DFT results

| Compound | Space group | Case | Method | Remark | Result |
|---|---|---|---|---|---|
| PbO2(1 0 0) surface | C2/m | 7.8 Å thick layer | r2SCAN+rVV10 | - | specific surface energy 1.0 J/m² |
| HfZrSeSTe2 | C2/m | - | MS-B86bl | doubtful: it includes the strain energy of another functional's geometry | energy relative to the composition-weighted average of HfZrSe2Te2 and HfZrS2Te2 in their P-3m1 forms 0.260 meV atom⁻¹ |
| Mn2Fe3Al4(10-10) surface | P-3m1 | 3.5 Å thick layer | HSE06 | - | work function Φ 4.1 eV |
| A15 Cr3Rh | Pm-3n | Co substituting for Rh, 1 in 8 | PBEsol+DMFT | doubtful: the result may owe much to the strain of another method's geometry | maximum dynamically screened moment of a d shell in the paramagnetic state 1.053 μB; largest equal-time local magnetic moment of any d shell 2.376 μB |
| CsHSe | P21/m | - | mBEEF | - | conduction-band effective mass 0.43 m₀ |
| Mg2NiBr6 | C2/m | nanosheet, 2-layer stack | PET-OMat-S+D3(BJ) (machine-learned potential) | - | cleavage energy 0.2 J/m² |
| ZrSe | Cmcm | - | mBEEF | - | N(E) within ~0.4 eV of EF 0.373 states/eV per atom |
| Mo | - | Li_Mo defect, 1 out of 32 | HSE06 | doubtful: it includes the strain energy of another functional's geometry | energy of substitution 1.4 eV |
| WMoS2Te2 | - | As substituting for S (next to 1 Mo and 2 W) in a sheet, 1 in 12 | PET-OMat-S+D3(BJ) (machine-learned potential) | - | energy of substitution 1.7 eV |
| Li3SrTa4O12 | Im-3 | Cu_Li defect, 1 out of 6 | WC | - | N(E) within ~0.4 eV of EF 0.139 states/eV per atom |
| blue gold (AuIn2) | - | (3 1 1)-oriented surface, 5.9 Å thick layer | r²SCAN | - | specific surface energy 0.8 J/m² |
| Ge3N4 | P31c | Na_Ge defect (site 2 of 2), 1 out of 12 | DD-RSH-CAM | doubtful: the moment doesn't fit the electron count, so bands are partly filled on this k-mesh | calculated largest eigenvalue gap in the neighborhood of the Fermi level 1.246 eV; calculated highest occupied to lowest unoccupied eigenvalue gap 0.000 eV; net spin magnetic moment per cell 2 μB; maximum atom-resolved spin moment 0.617 μB |
| SnPtS2Te2 | Imm2 | (110) surface, 10.8 Å film | r2SCAN+SOC | - | ionization potential 5.2 eV |
| In5N2As2Sb | Cm | - | PBEsol | - | E_form 0.1 eV/atom |
| Ca2RhPt3Si4 | C222 | Zn_Si defect (site 3 of 3), 1 out of 12 | HSE06 | - | N(E) within ~0.4 eV of EF 0.296 states/eV per atom |
| Sn5Ge6C | Cm | neutral C interstitial, 36-atom cell | r²SCAN | - | greatest distance moved by any host atom 0.590 angstrom |